Computed values

compound; symmetry; expt.; method; theoretical band gap [eV]
zircon-type LuPO₄; #141; band gap = 8.3 eV; HSE06; 8.03